Simulation summary

[LDA] In2Ga2AsSb3 (space group P3m1): ΔHf = -0.08 eV atom⁻¹
[PBEsol] Pb₄Zn₂S₃Se₃ (space group C2/m): ΔHf = -0.47 eV atom⁻¹
[HSE06] RhMgIn₃ (space group Pm3̄m) (remark: doubtful: it includes the strain energy of another functional's geometry): ΔHf = -0.16 eV atom⁻¹
[r²SCAN] BaPbSn2O6 (space group Pmm2): ΔHf = -2.05 eV atom⁻¹
[OFR2] In₆N₄PAs (space group P3m1): ΔHf = -0.05 eV atom⁻¹
[MS1] TiIr₂ (space group Cmcm) (remark: doubtful: it includes the strain energy of another functional's geometry): ΔHf = -0.60 eV atom⁻¹
[r²SCAN] Al₅C₃N (space group P6₃mc): ΔHf = -0.54 eV atom⁻¹
[r²SCAN] In₁₃C₂ (space group R3̄m): ΔHf = 0.32 eV atom⁻¹
[SCAN] Fe₅Ge (space group P3̄m1) (remark: doubtful): ΔHf = -0.13 eV atom⁻¹
[r²SCAN] ordered In₀.₆Al₀.₄P (space group R3̄m): ΔHf = -0.18 eV atom⁻¹
[r²SCAN] BaTeF₆ (space group C2/m): ΔHf = -2.91 eV atom⁻¹
[r2SCAN+SOC] Au₅Zn₄Al (space group P4/mmm): ΔHf = -0.25 eV atom⁻¹
[LDA] Al₄ZrGeS₁₀ (space group Amm2) (remark: doubtful: it includes the strain energy of another functional's geometry): ΔHf = -1.04 eV atom⁻¹
[r²SCAN] Fe₃Zn (space group Fm3̄m): ΔHf = 0.04 eV atom⁻¹
[r2SCAN+rVV10] NbSn₂S₆ (space group C2/m) (remark: doubtful: it includes the strain energy of another functional's geometry): ΔHf = -0.74 eV atom⁻¹
[PET-OMat-S (machine-learned potential)] V3CrAl2C2 (space group P3m1): ΔHf = -0.46 eV atom⁻¹
[r²SCAN] Ca₂IrNi₃P₄ (space group P4̄m2) (remark: doubtful: it includes the strain energy of another functional's geometry): ΔHf = -0.87 eV atom⁻¹
[MACE-MPA-0 (machine-learned potential)] LuInO3 (space group R3c): ΔHf = -2.76 eV atom⁻¹
[PBEsol] SnZn₅Se₂Te₄ (space group P3m1): ΔHf = -0.37 eV atom⁻¹
[MACE-MPA-0 (machine-learned potential)] Ca₂TaO₄ (space group I4/mmm): ΔHf = -2.95 eV atom⁻¹
[PBEsol] Na₅InF₈ (space group I4̄): ΔHf = -2.64 eV atom⁻¹
[r2SCAN+rVV10] Ga₄SSeTe₄ (space group R3m): ΔHf = -0.29 eV atom⁻¹
[r2SCAN+D4] Ga₆AlPSb₆ (space group Imm2) (remark: doubtful: it includes the strain energy of another functional's geometry): ΔHf = -0.25 eV atom⁻¹
[LDA] NbIrCuAl₅ (space group P3m1) (remark: doubtful: it includes the strain energy of another functional's geometry): ΔHf = -0.37 eV atom⁻¹